Compound & Space group & Theory & Theoretical minimum direct band gap [eV] & Theoretical band gap with SOC [eV] \\
\hline
Li₄ZnGe₂Te₃S₄ & C2, monoclinic & HSE06 & 2.30 & 2.10 \\